Simulation summary

Within DFT-r2SCAN, monoclinic Rh3Ru2 (C2/m, No. 12) is found to have a real part of the dielectric function at 633 nm of -36 and an optical dielectric constant (imaginary part, 633 nm) of 43.
BaPt5Sn2 (Immm) was studied in DFT-r2SCAN, where its real part of the dielectric function at 633 nm equals -6.2 and its optical dielectric constant (imaginary part, 633 nm) equals 23.
Within DFT-r2SCAN, tetragonal PdRh2Sb (I4/mmm, No. 139) is found to have a real part of the dielectric function at 633 nm of -7.1 and an optical dielectric constant (imaginary part, 633 nm) of 21.
Within DFT-r2SCAN, Rb (I4/mmm) is found to have a real part of the dielectric function at 633 nm of -2.5 and an optical dielectric constant (imaginary part, 633 nm) of 0.45.
Within DFT-r2SCAN, LaIrAl11 (C2/m) is found to have a real part of the dielectric function at 633 nm of -22 and an optical dielectric constant (imaginary part, 633 nm) of 31.
orthorhombic B4Mo2Nb (Immm, No. 71) was studied in DFT-r2SCAN, where its real part of the dielectric function at 633 nm equals -15 and its optical dielectric constant (imaginary part, 633 nm) equals 21.
Within DFT-r2SCAN, tetragonal AuHf2Si2 (P4/mbm, No. 127) is found to have a real part of the dielectric function at 633 nm of 8.1 and an optical dielectric constant (imaginary part, 633 nm) of 23.
orthorhombic GaHf5Ru6 (Immm, No. 71) was studied in DFT-r2SCAN, where its real part of the dielectric function at 633 nm equals 11 and its optical dielectric constant (imaginary part, 633 nm) equals 22.
tetragonal BiGaIn5 (P4/mmm, No. 123) was studied in DFT-r2SCAN, where its real part of the dielectric function at 633 nm equals -34 and its optical dielectric constant (imaginary part, 633 nm) equals 21.
tetragonal B2NiRuSr (I-4m2, No. 119) was studied in DFT-r2SCAN, where its real part of the dielectric function at 633 nm equals 1.4 and its optical dielectric constant (imaginary part, 633 nm) equals 15.
HfPtZn (P-62m) was studied in DFT-r2SCAN, where its real part of the dielectric function at 633 nm equals 9.9 and its optical dielectric constant (imaginary part, 633 nm) equals 18.
Within DFT-r2SCAN, tetragonal Ni2SbSnSr (P4/nmm, No. 129) is found to have a real part of the dielectric function at 633 nm of -4.2 and an optical dielectric constant (imaginary part, 633 nm) of 10.
Within DFT-r2SCAN, L12 Al3Er is found to have a real part of the dielectric function at 633 nm of 6.7 and an optical dielectric constant (imaginary part, 633 nm) of 35.
hexagonal AlSn2Zr6 (P-62m, No. 189) was studied in DFT-r2SCAN, where its real part of the dielectric function at 633 nm equals -4.2 and its optical dielectric constant (imaginary part, 633 nm) equals 16.
MoRh6Pt2 (C2/m) was studied in DFT-r2SCAN, where its real part of the dielectric function at 633 nm equals -29 and its optical dielectric constant (imaginary part, 633 nm) equals 39.
rhombohedral CaPd2Sn (R-3m, No. 166) was studied in DFT-r2SCAN, where its real part of the dielectric function at 633 nm equals -3.4 and its optical dielectric constant (imaginary part, 633 nm) equals 4.2.